* N on O's site in a stack of monoclinic ZrO2(010) between TiN(001) electrodes, 9.8 Å from the electrode's outer plane at interface 1, in the monoclinic ZrO2, at a site bonded to 3 Zr, 9.2×10¹³ per cm²: hybrid DFT (HSE06) (remark: one site in one model) charge state q(E_F = E_F,electrode) -1 e, Bader electrons gained by the electrode from the defect -0.38, shortest bond length of the N atom, to Zr 1.99 Å, Q_Bader(N) -1.64 e
* 4H-SiC, As–vacancy complex (As_Si–V_C), charge-state-specific ground-state geometry: hybrid DFT (HSE06) (remark: a charge isn't stable at this strain; not checked against measurements) formation enthalpy change of the defect in charge state 0 with -2% equibiaxial strain in the (001) plane -95 meV